Calculated properties

Crystal; Symmetry; Case; Theory; Remark; Principal ¹H hyperfine value (smallest in size) [MHz]; Principal ¹H hyperfine value (middle in size) [MHz]; Principal ¹H hyperfine value (largest in size) [MHz]
cubic Y2O3; Ia-3; interstitial H next to interstitial H, charge -1, spin 1/2, about C3 symmetry, nucleus: H with 6 O at 2.40 to 2.54 Å and 4 Y at 2.45 to 2.49 Å, part of the defect and with the most spin; hybrid DFT (HSE06); this charge is never the stable one; 1138; 1138; 1140